DFT results

crystal; functional; remark; result
AlH(CH3)2Cl adsorbed on Al-terminated RuAl(100); rev-vdW-DF2; this method missed its lab check; formation energy relative to Al(s), CH₄(g), HCl(g) and H₂(g) -2.15 eV
HCO* → CH* + O* on W(110); r2SCAN+rVV10//rev-vdW-DF2; not checked against measurements; reaction energy for separately adsorbed reactants and products -2.20 eV